formula  space group  system  functional  DOS near E_F (about ±0.4 eV) [states/eV per atom]
Ge4Bi3InTe10  Pm  neutral V(Te) (site 5 of 10), 36 atoms per supercell  HSE06  0.190
Rh5Mg2B2Ge  P4/mbm  Zn(Mg), 25% Zn-doped  optB88-vdW  0.239